According to GGA-PBEsol, PtRh2Ru3 (space group P3m1) (biaxial ε_∥ = -3%, (0001) plane) has an electronic DOS g(E_F) of 1.133 states/eV per atom. At the GGA-PBE level, CuAl2-type NiZr2 (biaxial ε_∥ = +1%, (001) plane) shows a strain perpendicular to the (001) plane of -1.009 %. At the GW (G₀W₀@PBEsol) level, ordered ScIn0.5Al0.5O3 (space group R3) (at p = 6 GPa) shows a computed direct band gap of 5.840 eV. According to GGA-PBE, BaPbZr2O6 (space group P4/mmm) (+1% biaxial strain in the (001) plane, other dimensions held) has a mean distance to the closest neighbouring atom of 2.285 Å, a minimum first-shell distance around Pb of 2.982 Å and a maximum distance from Pb to its first-shell neighbors of 3.007 Å.